DFT results

intermediate in the gas-phase protonolysis reaction RhClF5 + HCl → RhCl2F4 + HF, quartet, whose only reacting bonds are the old Rh-F and the new H-F, off the path; ωB97X-D3(BJ); hydrogen–fluorine distance for the bond that the reaction forms 0.97 Å; Mayer bond order (MBO) of the H–F bond created during the reaction 0.80
RuOF4 + HF → Ru(OH)F5 addition transition state in the gas phase, on the singlet surface; ωB97X-D3(BJ) (remark: spin-contaminated); interatomic distance R(H-F) of the cleaving bond 1.27 Å; breaking-bond H-F MBO 0.35; Ru···F separation in the nascent bond 2.03 Å; MBO(Ru···F) for the bond being formed 0.58; H···O separation in the nascent bond 1.15 Å; MBO(H···O) for the bond being formed 0.56
MoOF4·(CH3)3CNH2 reactant complex preceding gas-phase protolysis to MoO((CH3)3CNH)F3 + HF, multiplicity = 1; ωB97X-D3(BJ); hydrogen–fluorine distance for the bond that the reaction forms 2.57 Å; Mayer bond order (MBO) of the H–F bond created during the reaction 0.00
activated complex in the gas-phase protolytic reaction RuF5 + CH3CH(CH3)OH → Ru(CH3CH(CH3)O)F4 + HF, quartet surface; ωB97X-D3(BJ); H···F separation in the nascent bond 1.05 Å; MBO(H···F) for the bond being formed 0.67